{"compound": "Ba2USe2S2", "space_group": "I4/mmm, No. 139", "method": "r2SCAN+rVV10", "n(Ba 5p) per atom summed over filled states": 6.0, "Ba 5p-band center vs. EF (occupied states) [eV]": -14.24, "n(U 6d) per atom summed over filled states": 2.6, "n(U 5f) per atom summed over filled states": 3.0, "U 5f-band center vs. EF (occupied states) [eV]": -1.37, "n(Se 4p) per atom summed over filled states": 5.0}
{"compound": "PdCu7Zn4", "space_group": "P-1, No. 2", "method": "r²SCAN", "n(Pd 4d) per atom summed over filled states": 9.6, "Pd 4d-band center vs. EF (occupied states) [eV]": -3.35, "n(Cu 3d) per atom summed over filled states": 9.8, "Cu 3d-band center vs. EF (occupied states) [eV]": -3.12, "n(Zn 3d) per atom summed over filled states": 10, "Zn 3d-band center vs. EF (occupied states) [eV]": -7.76}
{"compound": "ScVO2Br2", "space_group": "Pmm2, No. 25", "method": "r2SCAN+U+rVV10", "n(Br 4p) per atom summed over filled states": 5.4, "barycentre of the filled part of the Br 4p band referenced to the valence band edge Ev [eV]": -2.38}
{"compound": "YCr6Si6", "space_group": "Amm2, No. 38", "method": "r²SCAN", "n(Y 4d) per atom summed over filled states": 2.4, "Y 4d-band center vs. EF (occupied states) [eV]": -3.15, "n(Cr 3d) per atom summed over filled states": 5.2, "Cr 3d-band center vs. EF (occupied states) [eV]": -2.25, "n(Si 3p) per atom summed over filled states": 2.8, "Si 3p-band center vs. EF (occupied states) [eV]": -3.58}
{"compound": "Pb3Ho2Sn3S12", "space_group": "Pmc2_1, No. 26", "method": "r²SCAN", "n(Pb 6s) per atom summed over filled states": 2.0, "barycentre of the filled part of the Pb 6s band referenced to the valence band edge Ev [eV]": -6.77, "n(Pb 6p) per atom summed over filled states": 1.4, "n(Ho 5d) per atom summed over filled states": 1.8, "n(Sn 5s) per atom summed over filled states": 1.2, "barycentre of the filled part of the Sn 5s band referenced to the valence band edge Ev [eV]": -7.96}
{"compound": "Au3SnBi2", "space_group": "Cmcm", "method": "r2SCAN+rVV10", "n(Au 5d) per atom summed over filled states": 9.6, "Au 5d-band center vs. EF (occupied states) [eV]": -5.04, "n(Sn 5s) per atom summed over filled states": 1.7, "Sn 5s-band center vs. EF (occupied states) [eV]": -7.26, "n(Sn 5p) per atom summed over filled states": 2.6, "Sn 5p-band center vs. EF (occupied states) [eV]": -3.55}
{"compound": "Ti2CuBi3", "space_group": "P-4m2", "method": "r²SCAN", "n(Ti 3d) per atom summed over filled states": 2.9, "Ti 3d-band center vs. EF (occupied states) [eV]": -1.35, "n(Cu 3d) per atom summed over filled states": 9.7, "Cu 3d-band center vs. EF (occupied states) [eV]": -2.92, "n(Bi 6s) per atom summed over filled states": 1.8, "Bi 6s-band center vs. EF (occupied states) [eV]": -11.06}
{"compound": "Li2FeSiO4", "space_group": "Pmn2_1, No. 31", "method": "r2SCAN+U", "n(Fe 3d) per atom summed over filled states": 6.2, "barycentre of the filled part of the Fe 3d band referenced to the valence band edge Ev [eV]": -3.29, "n(Si 3p) per atom summed over filled states": 0.9, "barycentre of the filled part of the Si 3p band referenced to the valence band edge Ev [eV]": -5.62, "n(O 2p) per atom summed over filled states": 5.3, "barycentre of the filled part of the O 2p band referenced to the valence band edge Ev [eV]": -4.04}
{"compound": "Cs4CaU3O12", "space_group": "Im-3m, No. 229", "method": "r²SCAN", "n(O 2p) per atom summed over filled states": 4.7, "barycentre of the filled part of the O 2p band referenced to the valence band edge Ev [eV]": -1.85}
{"compound": "Fe9ZnGe2", "space_group": "I4/mmm, No. 139", "method": "r²SCAN", "n(Fe 3d) per atom summed over filled states": 6.8, "Fe 3d-band center vs. EF (occupied states) [eV]": -2.68, "n(Zn 3d) per atom summed over filled states": 9.9, "Zn 3d-band center vs. EF (occupied states) [eV]": -7.51, "n(Ge 4s) per atom summed over filled states": 1.5, "Ge 4s-band center vs. EF (occupied states) [eV]": -10.09}
{"compound": "TaV3Mo8", "space_group": "Cmmm", "method": "r²SCAN", "n(Ta 5d) per atom summed over filled states": 3.9, "Ta 5d-band center vs. EF (occupied states) [eV]": -2.56, "n(V 3d) per atom summed over filled states": 3.9, "V 3d-band center vs. EF (occupied states) [eV]": -1.57, "n(Mo 4d) per atom summed over filled states": 5.2, "Mo 4d-band center vs. EF (occupied states) [eV]": -2.57}
{"compound": "Ir2ZnAl8", "space_group": "C2/m, No. 12", "method": "r²SCAN", "n(Ir 5d) per atom summed over filled states": 8.2, "Ir 5d-band center vs. EF (occupied states) [eV]": -3.49, "n(Zn 3d) per atom summed over filled states": 9.9, "Zn 3d-band center vs. EF (occupied states) [eV]": -7.89, "n(Al 3p) per atom summed over filled states": 2.2, "Al 3p-band center vs. EF (occupied states) [eV]": -4.21}
{"compound": "BaPd5Bi2", "space_group": "Immm, No. 71", "method": "r²SCAN", "n(Ba 5p) per atom summed over filled states": 6.0, "Ba 5p-band center vs. EF (occupied states) [eV]": -13.54, "n(Pd 4d) per atom summed over filled states": 9.4, "Pd 4d-band center vs. EF (occupied states) [eV]": -2.62, "n(Bi 6s) per atom summed over filled states": 1.7, "Bi 6s-band center vs. EF (occupied states) [eV]": -11.36}
{"compound": "LaPt2Ga", "space_group": "Pnma, No. 62", "method": "r²SCAN", "n(Ga 4s) per atom summed over filled states": 1.2, "Ga 4s-band center vs. EF (occupied states) [eV]": -7.10, "n(Ga 4p) per atom summed over filled states": 2.1, "Ga 4p-band center vs. EF (occupied states) [eV]": -3.69}
{"compound": "TlBe2NpCl8", "space_group": "R-3", "method": "r2SCAN+U", "n(Cl 3p) per atom summed over filled states": 5.4, "barycentre of the filled part of the Cl 3p band referenced to the valence band edge Ev [eV]": -2.83}
{"compound": "CsBi(CO3)2", "space_group": "C2/c, No. 15", "method": "r²SCAN", "n(Cs 5p) per atom summed over filled states": 6.0, "barycentre of the filled part of the Cs 5p band referenced to the valence band edge Ev [eV]": -6.02, "n(Bi 6s) per atom summed over filled states": 1.9, "barycentre of the filled part of the Bi 6s band referenced to the valence band edge Ev [eV]": -8.18, "n(Bi 6p) per atom summed over filled states": 1.2, "barycentre of the filled part of the Bi 6p band referenced to the valence band edge Ev [eV]": -4.14}
{"compound": "Zr3Ni3Ga8", "space_group": "C2/m, No. 12", "method": "r²SCAN", "n(Ga 4p) per atom summed over filled states": 2.3, "Ga 4p-band center vs. EF (occupied states) [eV]": -3.93}
{"compound": "Cs4RuO5", "space_group": "C2, No. 5", "method": "r²SCAN", "n(Cs 5p) per atom summed over filled states": 5.9, "barycentre of the filled part of the Cs 5p band referenced to the valence band edge Ev [eV]": -8.78, "n(Ru 4d) per atom summed over filled states": 5.4, "barycentre of the filled part of the Ru 4d band referenced to the valence band edge Ev [eV]": -5.01, "n(O 2p) per atom summed over filled states": 5.0, "barycentre of the filled part of the O 2p band referenced to the valence band edge Ev [eV]": -2.77}
{"compound": "LaNiZn", "space_group": "Pnma, No. 62", "method": "r²SCAN", "n(Zn 3d) per atom summed over filled states": 9.9, "Zn 3d-band center vs. EF (occupied states) [eV]": -7.18}
{"compound": "V2FeGe", "space_group": "Ama2, No. 40", "method": "r²SCAN", "n(Ge 4p) per atom summed over filled states": 3.3, "Ge 4p-band center vs. EF (occupied states) [eV]": -4.18}
{"compound": "Sc3Co4Ga2", "space_group": "C2/m", "method": "r²SCAN", "n(Sc 3d) per atom summed over filled states": 1.8, "Sc 3d-band center vs. EF (occupied states) [eV]": -2.04, "n(Co 3d) per atom summed over filled states": 7.8, "Co 3d-band center vs. EF (occupied states) [eV]": -2.46, "n(Ga 4s) per atom summed over filled states": 1.3, "Ga 4s-band center vs. EF (occupied states) [eV]": -7.32}
{"compound": "C20H22N2O10", "space_group": "P-1, No. 2", "method": "r2SCAN+rVV10", "n(C 2p) per atom summed over filled states": 2.6, "barycentre of the filled part of the C 2p band referenced to the valence band edge Ev [eV]": -4.75, "n(H 1s) per atom summed over filled states": 0.6, "barycentre of the filled part of the H 1s band referenced to the valence band edge Ev [eV]": -5.97, "n(O 2p) per atom summed over filled states": 4.8, "barycentre of the filled part of the O 2p band referenced to the valence band edge Ev [eV]": -3.04}
{"compound": "Fr2AgGaCl6", "space_group": "Fm-3m, No. 225", "method": "r2SCAN+rVV10", "n(Ag 4d) per atom summed over filled states": 9.9, "barycentre of the filled part of the Ag 4d band referenced to the valence band edge Ev [eV]": -1.79, "n(Ga 4s) per atom summed over filled states": 0.9, "barycentre of the filled part of the Ga 4s band referenced to the valence band edge Ev [eV]": -7.59, "n(Ga 4p) per atom summed over filled states": 1.5, "n(Cl 3p) per atom summed over filled states": 5.6}
{"compound": "Fe2CrGe", "space_group": "F-43m, No. 216", "method": "r²SCAN", "n(Ge 4p) per atom summed over filled states": 3.3, "Ge 4p-band center vs. EF (occupied states) [eV]": -4.61}
{"compound": "Co2NiPt", "space_group": "I-4m2, No. 119", "method": "r²SCAN", "n(Co 3d) per atom summed over filled states": 7.7, "Co 3d-band center vs. EF (occupied states) [eV]": -2.85, "n(Ni 3d) per atom summed over filled states": 8.8, "Ni 3d-band center vs. EF (occupied states) [eV]": -2.20, "n(Pt 5d) per atom summed over filled states": 9.0, "Pt 5d-band center vs. EF (occupied states) [eV]": -4.17}
{"compound": "TiNbGaN", "space_group": "P-6m2, No. 187", "method": "r²SCAN", "n(Ga 4p) per atom summed over filled states": 2.2, "Ga 4p-band center vs. EF (occupied states) [eV]": -3.25, "n(N 2p) per atom summed over filled states": 4.0, "N 2p-band center vs. EF (occupied states) [eV]": -6.18}
{"compound": "Sr8RhZn2", "space_group": "C2/m, No. 12", "method": "r2SCAN+rVV10", "n(Rh 4d) per atom summed over filled states": 9.1, "Rh 4d-band center vs. EF (occupied states) [eV]": -1.91, "n(Zn 3d) per atom summed over filled states": 10, "Zn 3d-band center vs. EF (occupied states) [eV]": -7.41}
{"compound": "Zr6PdSb2", "space_group": "P-62m, No. 189", "method": "r²SCAN", "n(Sb 5p) per atom summed over filled states": 3.6, "Sb 5p-band center vs. EF (occupied states) [eV]": -3.63}
{"compound": "Ni6Si2B", "space_group": "P-62m", "method": "r²SCAN", "n(Ni 3d) per atom summed over filled states": 8.9, "Ni 3d-band center vs. EF (occupied states) [eV]": -2.21, "n(Si 3p) per atom summed over filled states": 3.1, "Si 3p-band center vs. EF (occupied states) [eV]": -4.96, "n(B 2p) per atom summed over filled states": 2.8, "B 2p-band center vs. EF (occupied states) [eV]": -4.69}
{"compound": "PuCl4", "space_group": "Cmmm", "method": "r2SCAN+rVV10", "n(Pu 6d) per atom summed over filled states": 2.1, "n(Pu 5f) per atom summed over filled states": 5.0, "barycentre of the filled part of the Pu 5f band referenced to the valence band edge Ev [eV]": -1.12, "n(Cl 3p) per atom summed over filled states": 5.2, "barycentre of the filled part of the Cl 3p band referenced to the valence band edge Ev [eV]": -2.03}
{"compound": "CaPd4InSn2", "space_group": "R-3m", "method": "r²SCAN", "n(Pd 4d) per atom summed over filled states": 9.4, "Pd 4d-band center vs. EF (occupied states) [eV]": -3.27, "n(In 5s) per atom summed over filled states": 1.0, "In 5s-band center vs. EF (occupied states) [eV]": -6.86, "n(In 5p) per atom summed over filled states": 2.0, "In 5p-band center vs. EF (occupied states) [eV]": -4.19}
{"compound": "VPdAu", "space_group": "C2/c", "method": "r²SCAN", "n(V 3d) per atom summed over filled states": 3.8, "V 3d-band center vs. EF (occupied states) [eV]": -1.59, "n(Pd 4d) per atom summed over filled states": 9.3, "Pd 4d-band center vs. EF (occupied states) [eV]": -3.06, "n(Au 5d) per atom summed over filled states": 9.6, "Au 5d-band center vs. EF (occupied states) [eV]": -5.08}